Calculated properties

AlAsPSc (R3m) by B1WC → calculated smallest valence-to-conduction band gap at the same k-point 2.347 eV